First-principles data

formula & symmetry & system & method & remark & result \\
\hline
fluorinated monoclinic HfO2(-111), with 18.3 F per nm² & - & one impact of a neutral 50 eV Xe atom, incident along the normal, aimed at a point 0.1 Å from the highest Hf atom, on a line that passes 0.54 Å from F 1.8 Å above the top and 0.10 Å from Hf at the top, slab at 0 K, depths below the host's highest atom, negative above it & r2SCAN molecular dynamics & one trajectory, not a mean & nearest-neighbor distance d_NN of the projectile at 55.2 fs 1.94 angstrom; nearest-neighbor distance d_NN of the projectile at 63.6 fs 2.12 angstrom; nearest-neighbor distance d_NN of the projectile at 147.6 fs 2.63 angstrom; nearest-neighbor distance d_NN of the projectile at 189.5 fs 2.93 angstrom; nearest-neighbor distance d_NN of the projectile at 229.2 fs 3.26 angstrom; nearest-neighbor distance d_NN of the projectile at 305.4 fs 3.97 angstrom \\
amorphous In-Ga-Zn oxide (In:Ga:Zn = 1:2:1) & - & O atom (bonded to 1 In and 2 Ga; 3.89 Å from the defect) at interstitial H (charge +1; as a hydroxyl; nearest metals Zn at 2.2 Å, Zn at 2.6 Å, Ga at 2.7 Å, Ga at 2.8 Å and In at 2.9 Å) & r2SCAN meta-GGA & not checked against measurements; a learned potential made the glass; without the cell's charged background, about 0.2 eV higher per unit of positive charge; with the core hole its sign may differ & O 1s binding energy shift in the initial-state approximation, relative to the O mean in the pristine film 0.35 eV; change in the atom's initial-state O 1s binding energy on introducing the defect 0.06 eV \\
a-InGaZnO4 (cooling rate 3 K/ps) & - & O atom (neighbours Ga at 2.00 Å (which has 5 O), Zn at 2.10 Å (4 O), In at 2.14 Å (5 O), In at 2.43 Å (6 O); 1.91 Å from the defect) at an O vacancy (charge +2; the missing O was bonded to 2 In and 2 Ga; nearest metals Ga at 2.0 Å, Ga at 2.3 Å, In at 2.5 Å, In at 2.5 Å and Ga at 3.0 Å), 1 eV broadening, energies calibrated against the measured ZnO peak & LAK with a full core hole on r2SCAN geometries & not checked against measurements; a learned potential made the glass & O K-edge absorption intensity at the top of peak 1 of 2 (as a cross section) 1.18 Mb; cross section at the 2nd of 2 maxima in the O K-edge NEXAFS 0.52 Mb \\
reaction H2* → 2 H* on Al-terminated γ-TiAl(110) precovered with 11.0 Cl per nm² & - & 1.37 nm² surface supercell & RPBE//rev-vdW-DF2 & the surface itself rearranges; the layer rearranges into a lower form than its reference; the layer has a lower arrangement that the search missed; the barrier may be too high, as the path starts above the reactants' lowest state; counts from the reactant's rearranged layer; the top may be too high, as its layer is in a higher form than the reactant's; may include a further rebuilding of the surface; the layer is metastable; the saddle is mainly another motion than the bond's breaking & reaction barrier measured from the adsorbed reactant 1.90 eV \\
BAs & F-43m & Li_i at the As-terminated core of the 30° Shockley partial, Burgers vector 1/6⟨112⟩, line along ⟨110⟩, glide plane (111), core structure: glide set, with its core atoms paired along the line, one defect per 13.5 Å of line & dielectric-dependent r2SCAN hybrid on r2SCAN geometries & the same calculation in r2SCAN missed its lab check in Si; the core shifts or is rebuilt, so it depends on the defects' spacing; includes the potential of a charged line, which depends on the cell & binding energy to the dislocation (positive = attractive) for a mid-gap Fermi level, charge state -1 at the core and +1 in the bulk 1.09 eV \\
bilayer of α-In2Se3-type Al2Se3 (fourfold side up) on α-In2Se3-type Al2Se3 (fourfold side down) in AbBcA BcAaB stacking & - & site order: bottom to top, uppercase = anion & HSE06 on r2SCAN+rVV10 geometries & not checked against measurements & computed bandgap 2.3 eV \\
TaSi2 & P6222 & isolated [2-1-10] nanowire with a diameter of 0.59 nm, made, 9 atoms per unit cell, composition Ta3Si6 & PBEsol on rescaled r2SCAN geometries & partly reconstructed from the ideal cut & density of states at the Fermi level 0.153 states/(eV atom) \\
initially clean ZrN(100) after adsorption of 4.8 F atoms per nm² & - & surface unit cell of 0.84 nm² & r2SCAN+rVV10 & from a provisional projection & mean F-Zr ICOHP for added F bonded to 1 Zr -6.73 eV; mean BO(F–Zr) by ICOBI, added F bonded to 1 Zr 0.84 \\
initially bare In0.5Ga0.5As(110), after adsorbing 16.5 Cl per nm² & - & reaction 1/2 Cl2(g) → Cl(surface), 1.46 nm² cell & RPBE//r2SCAN+rVV10 & r2SCAN+rVV10 missed its lab check on metals; a rebuilt layer, which a real surface needn't reach; the alloy is an ordered stand-in & average ΔE of reaction over the coverage range from zero to the present coverage -1.12 eV; ΔE_r averaged over the coverage interval starting at 12.3 nm⁻² and ending at this coverage -0.60 eV \\
BP (F-43m) at 6.25% Se occupancy of the P site (2.7×10²¹ Se atoms per cm³) & - & neutral dopants arranged periodically, fixed undoped r2SCAN cell, without spin-orbit interaction & LAK on r2SCAN geometries & not checked against measurements & no. of mobile electrons per dopant atom 1 \\
clean monoclinic WO3(001) & - & ordered monolayer of the thiol C11H25NS (R-SH → RS* + H*, R = 11-aminoundecyl, H* on a surface anion), surface density 1.84 molecules per nm², 1 in each cell & BEEF-vdW on rev-vdW-DF2 geometries & this kind of calculation missed its lab check; such changes were mostly too negative; protons moved, so the layer isn't quite the equation's product & change in work function after coating, taken as the vacuum-level step with band bending neglected -1.59 eV \\
zinc-blende SiGe & F-43m & nickel dopant on a silicon site, an ordered alloy, charge +1, spin 1/2, about C3v symmetry, nucleus: Ni with 4 Ge at 2.31 to 2.35 Å, part of the defect and with the most spin & DD-PBE0 on HSE06 geometries & transition-metal guests' couplings missed their lab check; sensitive to the k-mesh; rough, as it's sensitive to the k-mesh; the orbital term is left out, and may be large & b(⁶¹Ni) (A∥ = a_iso + 2b) -26.9 MHz \\
bare MgO(100) & - & surface Mg atom (bonded to 5 O, and to N of the adsorbate; 0.1 Å above the adsorbate-free surface's top heavy atom; Mg-O 2.07 to 2.22 Å, Mg-adsorbate N 2.18 Å; one of 2 alike) beside intact adsorbed W(NtBu)2(NMe2)2, coverage 0.57 per nm² & PBEsol ΔSCF on r2SCAN+rVV10 geometries & its lab check passed, but had no case like this; its calibration, in a metal, may not carry over & E_B(Mg 2p3/2) (adsorbate-free surface E_vac = 0, calibrated to one experimental line) 53.15 eV \\
amorphous mixed oxide of indium, gallium and zinc in the atomic proportions 4:2:3 & - & Zn atom (neighbours O at 1.96, 1.97, 1.97 and 1.98 Å; nearest metal Ga at 3.04 Å; 4.7 Å from the defect) at an O vacancy holding one H (charge 0; as H on metal; the missing O was bonded to 2 In and 2 Zn; nearest metals In at 1.9 Å, Zn at 2.2 Å, In at 2.3 Å, Zn at 2.3 Å and In at 3.3 Å) & r2SCAN meta-GGA & not checked against measurements; a learned potential made the glass; the isotropic part lacks core polarization; this form is never the stable one in HSE06 & Fermi contact term a_iso for ⁶⁷Zn 11.0 MHz; smallest-magnitude ⁶⁷Zn A-tensor principal component 10.0 MHz; ⁶⁷Zn HFC tensor principal value of intermediate magnitude 10.7 MHz; principal ⁶⁷Zn HFCC (largest in magnitude) 12.3 MHz \\
bare diamond(100), with symmetric dimers (2×1) & - & O atom (bonded to Mo) of intact adsorbed MoO2Cl2, adsorbed at a surface density of 0.99 × 10¹⁴ per cm² & HSE06 ΔSCF on r2SCAN+rVV10 geometries & its lab check passed, but had no case like this; partly dissociated, with a bond stretched by over 18%; less sure, as electrons probably drifted into a level that the hole pulls down & E_B(O 1s) (adsorbate-free surface E_vac = 0, calibrated to one experimental line) 536.61 eV \\
amorphous indium zinc oxide with an atomic In:Zn ratio of 1:2 & - & O atom (bonded to 1 In and 3 Zn; 3.93 Å from the defect) at an O vacancy (charge +2; the missing O was bonded to 2 In and 2 Zn; nearest metals Zn at 2.2 Å, In at 2.5 Å, In at 2.6 Å, Zn at 2.7 Å and Zn at 3.1 Å) & LAK on r2SCAN geometries & such values missed their lab check; a learned potential made the glass & oxygen-17 quadrupolar coupling C_Q 2.81 MHz \\
2H-AlN & - & aluminum vacancy neighboring a scandium dopant on an aluminum site, net magnetization 1 μB (q = -2), 0 μB (q = -3), metastable geometry for q = -2 & HSE06 hybrid DFT & - & mass-weighted atomic displacement between the relaxed -2 and -3 charge states 1.62 amu^½ Å; maximum atomic displacement between charge states -2 and -3 0.20 angstrom \\
rhombohedral LaAlO3 & - & hydrogen interstitial defect neighboring a hydrogen interstitial defect, charge +2, Ci symmetry, local vibrational mode: the 3rd highest of 5, shared by the defect's H and H & HSE06 at r2SCAN's lattice & - & ν_harm 1160 cm⁻¹ \\
rearranged bare (0001)-oriented beta-Si3N4 surface after adsorbing 12.0 × 10¹⁴ H atoms/cm² & - & reaction 1/2 H2(g) → H(surface), surface unit cell of 1.50 nm² & HSE06//r2SCAN+rVV10 & not checked against measurements; a rebuilt layer, which a real surface needn't reach; its edge-sharing tetrahedra may be unusually reactive & average ΔE of reaction over the coverage range from zero to the present coverage -1.28 eV; ΔE_r averaged over the coverage interval starting at 9.3 nm⁻² and ending at this coverage -1.33 eV \\
freestanding (100)-oriented ZrO2 thin film 6 cation layers thick, cut from the ferroelectric orthorhombic Pca2_1 phase & - & polar axis c, 1×2 cell, bare, doped with 1 Ta for Zr and 1 N for O per 51 Å² cell, dopants in the middle layers & PBEsol on r2SCAN+rVV10 geometries & not checked against measurements; the doped film is only metastable & solution energy, taking up monoclinic TaON and giving off monoclinic ZrO2 0.571 eV per Ta; unsigned change in vacuum-level step relative to the undoped film 0.03 eV \\
perovskite-type SrZrO3 in which aluminum replaces 1 of the zirconium atoms and fluorine replaces 1 of the oxygen atoms in 8 formula units & - & most stable configuration found, fully relaxed, P1 symmetry, pseudocubic a ≤ b ≤ c & DFT-LDA & the same calculation in r2SCAN+rVV10 missed its lab check; the cell is polar, so this may be a frozen ferroelectric's response & soft-mode frequency ω_s in the a direction 230 cm⁻¹; soft-mode frequency along the b axis 174 cm⁻¹; frequency of the c-polarised soft phonon 97 cm⁻¹; soft-mode share of the a-axis lattice permittivity 0.07; soft-mode share of the b-axis lattice permittivity 0.08; fractional soft-mode contribution to ε_ion along c 0.11 \\
Si(OH)3-SnH3 + CH3C(O)OOH reaction in water (Si-Sn bond oxidation, cluster model of SiGeSn) & - & 3 further explicit waters, etchant at 1 mol/L, a second alternative to the lowest path found, multistep oxidation & LC-ωPBE-D3(BJ)/SMD//B3LYP-D4 & this method missed its lab check & Gibbs free energy barrier at 25 °C (largest rise from the reactants or any preceding minimum) 77.1 kJ mol⁻¹ \\
fluorite CaF2 & - & diffusion of calcium-site sodium via calcium vacancies, path: the lowest for long-range travel, charge -3 & r2SCAN meta-GGA & the pair may not be bound; not checked against measurements & lowest principal value of the elastic dipole difference, saddle point minus orientation-averaged ground state (positive = expansive) -1.8 eV; middle eigenvalue of ΔP = P_saddle − ⟨P_ground state⟩, with ⟨ ⟩ the average over orientations (positive for lattice expansion) 7.0 eV; largest eigenvalue of ΔP_ij = P_ij(saddle) − ⟨P_ij(ground state)⟩ averaged over orientations (positive for lattice expansion) 11.7 eV \\
cluster of 3 Fe atoms on Si(111) with each top Si atom bonded to one CH3 & - & best structure from the search, no reaction with the substrate & DFT (PBEsol) & the same calculation in r2SCAN+rVV10 missed its lab check; an atom lies within the surface; the lowest form lies wholly beneath the top layer; the flat form isn't level & formation energy per atom with respect to bulk metal 1.00 eV; binding energy per atom relative to free atoms (positive = bound) 4.65 eV \\
cubic La2O3 & - & phosphorus dopant on a lanthanum site, lattice site of multiplicity 8 and Wyckoff letter a, bonded to 6 O, bond lengths averaging 2.45 Å & DD-RSH-CAM & a further charge may be stable & maximum stable charge state, q_max 2 e; lowest stable charge state 0.00 e \\
Mo(110) (clean) & - & band of the C-H stretch of CH3 bonded to In and Mo (the lower in wavenumber of 2 such; one mode per cell) at the reacting site after the step InMe3 → InMe2* + Me*, 1.1 nm² supercell & rev-vdW-DF2 & such values missed their lab check in r2SCAN+rVV10; the product may have lower forms & ν̃_harm 2504 cm⁻¹ \\
elementary step CHCCHCHCHCCH* + * → CHCCHCHCHCC* + H* on Rh(100) & - & - & optB88-vdW//rev-vdW-DF2 & not checked against measurements & surface reaction energy ΔE, each adsorbate in its own cell 0.30 eV \\
initially bare Au(100), after adsorbing 8.9 F per nm² & - & 1.34 nm² cell & RPBE//r2SCAN+rVV10 & a rebuilt layer, which a real surface needn't reach; r2SCAN+rVV10 missed its lab check on level shifts & electron work function 6.41 eV; shift in work function (ΔΦ) caused by the surface modification 1.56 eV \\
antiferrodistortive SrTiO3 & - & titanium vacancy, net magnetization 0 μB (q = 0), 1 μB (q = -1), metastable geometry for q = 0 & HSE06 hybrid DFT & a lower electronic state was found; one charge is never the lowest (negative U); one charge would lose its carrier to a band; depends on the cell's size; may include a distortion of the host itself; such values missed their lab check & PL band width W(0 K) for electron capture by the 0 state 0.51 eV \\
polar Pca2₁ ZrO2 with cation-site fractions of 3.12% Ge and 3.12% Ti & - & cell relaxed to zero stress, single Zr30GeTiO64 SQS, all units switched together through Pbcm, oxygen penetrating the cation planes & r2SCAN meta-GGA & not checked against measurements & barrier height for polarization switching 145.7 meV per formula unit; E_reversed − E_initial (dopants fixed in place) 0.4 meV per formula unit; P_s along c (ΔP/2) 74.9 μC/cm² \\
a Si vacancy near the interface of nitrided SiO2 on the polar faces of 4H-SiC & - & 5.8 Å into the 4H-SiC from interface 1, the Si face, (0001), of 4H-SiC against nitrided SiO2, at a site bonded to 4 C & r2SCAN meta-GGA & one site in one model; the defect moves or rebonds away from this site; includes a wider rearrangement of the stack; the same calculation in HSE06 missed its lab check & +2/+1 trap level above the valence band edge of 4H-SiC 0.97 eV; +1/0 trap level above the valence band edge of 4H-SiC 1.57 eV \\
Ti at the Σ3(112)[1-10] symmetric tilt GB in fcc Ir & - & on Ir sites, solute coverage 1.38 atoms/nm² & PBEsol+SOC + Landauer transport & the same calculation in r2SCAN missed its lab check on pure metals' clean boundaries; the solute hardly binds there; the solute's site lies off the boundary plane; may not be converged & solute-induced increase in specific grain boundary resistance 0.090 fΩ m²; RA 0.691 fΩ m²; average probability of electron reflection 56.8 %; Landauer G/A 0.8215 ×10¹⁵ S/m² \\